With r2SCAN meta-GGA, we obtain for B19 WIr a density of states within about 0.2 eV of the Fermi level of 0.592 states/eV per atom and a mean Fermi velocity of 6.028 10⁵ m/s.
Calculations on CaY4Rh5 (110) (P4/mmm) (7.2 Å thick) with HSE06 hybrid DFT yield a density of states within about 0.2 eV of the Fermi level of 0.557 states/eV per atom.
With r2SCAN meta-GGA, we obtain for Co3Zn (R-3m) a density of states within about 0.2 eV of the Fermi level of 0.579 states/eV per atom, a mean Fermi velocity of 4.279 10⁵ m/s, a spin polarisation near the Fermi level of -52.83 %, a shear modulus (Hill average) of 80.89 GPa, a Young's modulus (Hill average) of 211.2 GPa and an elastic constant C11 of 340.5 GPa.
Calculations on Ta2NbWRu2 (100) (Cmmm) (8.9 Å thick) with HSE06 hybrid DFT yield a density of states within about 0.2 eV of the Fermi level of 0.581 states/eV per atom.
Calculations on the (11-20) surface of CoNi2Zn (R-3m) (7.5 Å film) with r2SCAN meta-GGA yield a density of states within about 0.2 eV of the Fermi level of 0.813 states/eV per atom, a spin polarisation near the Fermi level of -64.76 % and a largest spin moment on one atom of 2.093 μB.
With DFT-LDA, we obtain for BaMg2Ge2 (I4/mmm) a density of states within about 0.2 eV of the Fermi level of 0.333 states/eV per atom.
With vdW-DF2, we obtain for AuAg5Zn6 (010) (Cmmm) (19.7 Å thick) a density of states within about 0.2 eV of the Fermi level of 0.274 states/eV per atom.
With r2SCAN meta-GGA, we obtain for the (010) surface of Ta4TiC5 (Immm) (8.8 Å film) a density of states within about 0.2 eV of the Fermi level of 0.303 states/eV per atom.
With r2SCAN meta-GGA, we obtain for Be2Hf (11-20) (P6/mmm) (3.8 Å thick) a density of states within about 0.2 eV of the Fermi level of 0.998 states/eV per atom.
Calculations on a (101) film of Sr3Ca4 (about 9 Å thick ({710} on the underlying cubic axes)) with DFT (PBEsol) yield a density of states within about 0.2 eV of the Fermi level of 1.484 states/eV per atom.
Calculations on Ni2AlP (010) (P21/c) (13.6 Å thick) with r2SCAN+rVV10 yield a density of states within about 0.2 eV of the Fermi level of 0.389 states/eV per atom.
Calculations on HfZr2C3 (I4/mmm) with r2SCAN+D3(BJ)+SOC yield a density of states within about 0.2 eV of the Fermi level of 0.119 states/eV per atom.
Calculations on TiNi2Si6 (10-10) (P-3m1) (9.6 Å thick) with r2SCAN meta-GGA yield a density of states within about 0.2 eV of the Fermi level of 0.361 states/eV per atom.
Calculations on Co3Al4 (11-20) (R3m) (4.1 Å thick) with HISS yield a density of states within about 0.2 eV of the Fermi level of 0.252 states/eV per atom, a spin polarisation near the Fermi level of 13.60 % and a largest spin moment on one atom of 2.006 μB.
Calculations on HfTiCu (P4/nmm) with DFT (PBEsol) yield a density of states within about 0.2 eV of the Fermi level of 0.588 states/eV per atom.
With r2SCAN meta-GGA, we obtain for the (100) surface of LaPtBN (P4/nmm) (5.7 Å film) (remark: doubtful) a density of states within about 0.2 eV of the Fermi level of 0.348 states/eV per atom.
With r2SCAN meta-GGA, we obtain for V3B4 (Immm) a density of states within about 0.2 eV of the Fermi level of 0.383 states/eV per atom.
Calculations on V3PtN (C2/m) with r2SCAN+SOC yield a density of states within about 0.2 eV of the Fermi level of 0.807 states/eV per atom.
With DFT (PBEsol), we obtain for CaCuO2 (110) (Cmmm) (13.5 Å thick) a density of states within about 0.2 eV of the Fermi level of 0.659 states/eV per atom.
Calculations on HfCoSi3 (010) (Cmmm) (10.2 Å thick) with HSE06 hybrid DFT yield a density of states within about 0.2 eV of the Fermi level of 0.546 states/eV per atom.
With HLE17, we obtain for AsTe2 (11-20) (P-3m1) (14.5 Å thick) a density of states within about 0.2 eV of the Fermi level of 0.599 states/eV per atom.
With r2SCAN meta-GGA, we obtain for a (110) film of Ti3Fe2Pd (about 8 Å thick (on the ordered crystal's own axes), with Co for the outermost Fe) a density of states within about 0.2 eV of the Fermi level of 0.688 states/eV per atom.
Calculations on LaNi2Ga (10-10) (P63/mmc) (10.8 Å thick) with HSE06 hybrid DFT (remark: doubtful) yield a density of states within about 0.2 eV of the Fermi level of 0.520 states/eV per atom.
Calculations on the (11-20) surface of Ag2AuIn (P3m1) (6.0 Å film) with DFT (PBEsol) (remark: doubtful) yield a density of states within about 0.2 eV of the Fermi level of 0.344 states/eV per atom.
With DFT-LDA, we obtain for V4NiGa (100) (Cmmm) (7.8 Å thick) a density of states within about 0.2 eV of the Fermi level of 1.084 states/eV per atom.
With DFT (PBEsol), we obtain for Fe3Ge (311) (Pm-3m) (6.5 Å thick) a density of states within about 0.2 eV of the Fermi level of 0.719 states/eV per atom, a spin polarisation near the Fermi level of -36.17 % and a largest spin moment on one atom of 2.601 μB.
Calculations on LaPt2ZnSi (P4/nmm) with rev-vdW-DF2 yield a density of states within about 0.2 eV of the Fermi level of 0.725 states/eV per atom.
Calculations on the (110) surface of Hf4CoAg (P4/mmm) (8.9 Å film) with HSE06 hybrid DFT yield a density of states within about 0.2 eV of the Fermi level of 0.528 states/eV per atom, a spin polarisation near the Fermi level of -1.78 % and a largest spin moment on one atom of 1.658 μB.
Calculations on Pd2Bi (10-10) (P-62m) (6.7 Å thick) with HSEsol yield a density of states within about 0.2 eV of the Fermi level of 0.414 states/eV per atom.
Calculations on CsCl-type CaHg (110) (15.8 Å thick) with DFT (PBEsol) yield a density of states within about 0.2 eV of the Fermi level of 0.648 states/eV per atom.
With DFT (PBEsol), we obtain for BaIrRh2In4 (10-10) (R-3m) (5.2 Å thick) a density of states within about 0.2 eV of the Fermi level of 0.500 states/eV per atom.
With r2SCAN meta-GGA, we obtain for Sc2RuIr (110) (Fm-3m) (6.7 Å thick) a density of states within about 0.2 eV of the Fermi level of 0.930 states/eV per atom.